Computed values

Crystal, Case, Functional, Remark, Harmonic frequency ω [1/cm]
α-cristobalite SiO2(101) with 4.9 single silanols per nm², "band of the O-H stretch of OH bonded to Zr (the 2nd highest in wavenumber of 3 such; one mode per cell) at the reacting site before the step Zr-O-H* + Hf(NMe2)4 → Zr-O-Hf(NMe2)3* + HNMe2 (earlier: ZrCl4 binds at O-H and loses Cl as HCl, then H2O replaces the grafted group's Cl with OH, releasing HCl (three times)), 1.6 nm² cell", rev-vdW-DF2, such values missed their lab check in r2SCAN+rVV10, 3717